Simulation summary

CaMgP2Se6 (Pc) | a learned potential, at 300 K with vibrations, on a structure that the potential relaxed and DFT didn't | finite-temperature volume V at room temperature (MLIP, vibrations included) 23.69 Å³/atom
F17Mn6Rb5 (Immm, #71) | a learned potential, at 300 K with vibrations, on a structure that the potential relaxed and DFT didn't | finite-temperature volume V at room temperature (MLIP, vibrations included) 16.08 Å³/atom